## PtSc₄C₂ in No. 63
r²SCAN results
magnetic moment: 0.21 μB/atom

## Co₂ZrSc₂ in No. 15
r²SCAN results
Sc 3d orbital occupancy per atom: 1.8
occupied Sc 3d band centre relative to E_F: -1.77 eV
Zr 4d orbital occupancy per atom: 3.4
occupied Zr 4d band centre relative to E_F: -1.97 eV
Co 3d orbital occupancy per atom: 7.9
occupied Co 3d band centre relative to E_F: -1.94 eV

## Sn₃Au₅La₂ in No. 15
r²SCAN results
Sn 5s orbital occupancy per atom: 1.5
occupied Sn 5s band centre relative to E_F: -7.75 eV
Sn 5p orbital occupancy per atom: 3.0
occupied Sn 5p band centre relative to E_F: -3.22 eV

## FeYbOSe in No. 186
r2SCAN shifted to the HSE06 gap results
n(E ⊥ c) at 589 nm: 2.65
RI at 589 nm (along c): 3.08

## Zn₃Ir₄Ti in No. 139
r²SCAN results
total DOS at the Fermi energy calculated with SOC: 0.36 per eV per atom
SOC-corrected cohesive energy: 4.82 eV atom⁻¹

## Zn₂ScY₂ in No. 127
r²SCAN results
B_0: 64 GPa

## In₄CuPdSc₂ in No. 38
r²SCAN results
Sc 3d orbital occupancy per atom: 1.8
occupied Sc 3d band centre relative to E_F: -1.75 eV
Pd 4d orbital occupancy per atom: 9.3
occupied Pd 4d band centre relative to E_F: -3.69 eV
Cu 3d orbital occupancy per atom: 9.7
occupied Cu 3d band centre relative to E_F: -3.56 eV

## BaP₂TeS₈ in No. 148
r²SCAN results
E_above_hull: 85 meV per atom
crystal binding energy relative to isolated atoms: 3.45 eV atom⁻¹
D_calc: 3.41 g/cm^3
ΔE_f with SOC: -0.557 eV atom⁻¹

## CuPtMn₂ in No. 119
r²SCAN results
modulus of rigidity (G): 70.7 GPa
Young modulus: 183 GPa
Poisson ratio: 0.29
D_calc: 11.1 g/cm^3
bulk modulus −V(∂P/∂V): 145 GPa
universal anisotropy index (5G_V/G_R + K_V/K_R − 6): 1.0

## AlVB₄ in No. 191
r²SCAN results
remark: With all its spins parallel, the crystal lies 20 meV per spin above this order in r2SCAN, which is far less than in the model. So its spins don't follow the model, and none of these values can be relied on
site-averaged V spin moment (incl. induced contributions): 0.60 Bohr magnetons

## IrRh₂Sc₃ in No. 164
r²SCAN results
unscreened Drude plasma energy: 4.07 eV
lowest plasmon energy: 11.21 eV
Q_LSP (−ε′/ε″) at 633 nm: 0.73
solar absorptance of an opaque sample: 39 %
visible light transmission (VLT) through a 10 nm film: 46 %
width of the hyperbolic region: 0.00 eV

## Pt₃Nb₅O in No. 193
r²SCAN results
electric field gradient V_zz at O: -3.70 ×10²¹ V/m²
O-site field-gradient asymmetry parameter: 0.00
magnitude of the O quadrupole coupling constant: 2.29 MHz
max. NQR freq. (O): 0.688 MHz

## CrPO₄ in No. 2
r2SCAN+U results
Weiss temperature θ_W: 14 K

## Rb₂MgC₂O₆ in No. 166
HSE06 results
calculated E_gap: 6.31 eV

## RuFrS₂ in No. 71
r2SCAN+rVV10 shifted to the HSE06 gap results
refractive index n along [100] at λ = 589 nm: 3.91
n_b(589 nm): 2.22
RI at 589 nm (along c): 2.29

## AgSr₂Cl₆ in No. 14
r2SCAN+rVV10 results
μ_0M_s: 0.051 T